Simulation summary

With r2SCAN, we obtain for an O atom (bonded to 3 In; to 3 In and 1 Zn without the defect; 3.10 Å from the defect) at an O vacancy holding one H (charge -1; as H on metal; the missing O was bonded to 1 In and 2 Zn; nearest metals Zn at 1.2 Å, In at 1.9 Å, Zn at 2.1 Å, Ga at 3.1 Å and Zn at 3.7 Å) in low-density non-crystalline InGaZnO4 (mass density 5.53 g/cm³) (remark: not checked against measurements; a learned potential made the glass; metals trap two of the electrons, and in HSE06 such forms are almost never as stable as charge +1; includes a lasting rearrangement of the glass; without the cell's charged background, about 0.2 eV higher per unit of positive charge; with the core hole its sign may differ) an initial-state O 1s binding energy relative to the average for oxygen in the defect-free film of -0.38 eV and an O 1s binding energy shift without final-state effects, relative to the same atom in the absence of the defect of -0.65 eV.